DFT results

formula	space group	system	method	remark	conduction band minimum below the vacuum level [eV]	observed
CoSb2O3Br2	-	sheet	r2SCAN+rVV10	not the ground state	3.92	-
Sn₂PtS₆	R3̄, No. 148	atomically thin sheet, thickness 1 layer	LDA	-	4.76	-
KGaSe2	C2/c	(001) surface, 5.4 Å film	r²SCAN	-	2.41	-
ZrSnO4	C2/c	(001) surface, 7.6 Å film	r²SCAN	-	3.67	-
(010)-oriented cotunnite HfO₂ surface	Pnma, No. 62	thickness t = 8.2 Å	r2SCAN+rVV10	-	2.94	HfO2 (phase not stated): electron affinity 2.5 eV
SiP	-	Si-site Ge in a sheet, substitution level 1/32	r2SCAN+rVV10	-	4.54	-
BiSbS2I2	Pmn21	sheet, 2 layers	LDA	-	4.18	-
(110)-oriented Sc₂Zr₂O₇ surface	C2/m, No. 12	thickness t = 15.8 Å	mTASK	-	1.35	-
(110)-oriented SrLaAuGe surface	F4̄3m, No. 216	thickness t = 5.3 Å	r²SCAN	-	2.50	-
(112̄0)-oriented AgInSe₂ surface	R3m, No. 160	thickness t = 4.3 Å	GGA-PBEsol	-	4.03	-
(100)-oriented Sb₂OS₂ surface	Cmc2₁, No. 36	thickness t = 7.7 Å	HSE	doubtful: the cells may differ in a second way, such as a distortion that only some of them made, so their differences needn't come from the stated change	3.69	-
(100)-oriented Si₂CSn surface	Fmm2, No. 42	thickness t = 12.8 Å	LDA	-	4.27	-